r2SCAN gives Hf6GeAs3P2 (C2/m) an average Hf Bader charge of 1.73 e, an average Ge Bader charge of -1.69 e, an average As Bader charge of -1.60 e and an average P Bader charge of -1.95 e.